Calculated properties

1. trimethylgallium adsorbed on clean NiAl(110), coverage 1.08 per nm², reacted: split into GaC2H6 (on Ni) and CH3 (on Al and Ni), 1 Ga-C bond opened: r2SCAN+rVV10 shortest Ga(adsorbate)-Ni(surface) bond length 2.51 Å, shortest C(adsorbate)-Ni(surface) bond length 2.24 Å, shortest C(adsorbate)-Al(surface) bond length 2.16 Å
2. GaMe3 adsorbed on bare NiSi(010), in the setting Pnma, whose b is the shortest axis, molecularly adsorbed at 0.89 per nm²: rev-vdW-DF2 (remark: may include a relaxation of the slab itself; the thin slab distorts; the surface is metastable, as it has a lower form; at best metastable, as a reacted form is lower in r2SCAN+rVV10) shortest Ga(adsorbate)-Ni(surface) bond length 2.52 Å